First-principles data

AuCaH$_{3}$ [R3m]
functional: r²SCAN+rVV10
E$_{f}$: -0.3 eV per atom

Ga$_{7}$N$_{3}$Sb$_{3}$As [P1]
functional: DFT (PBEsol)
calculated energy gap: 0.0 eV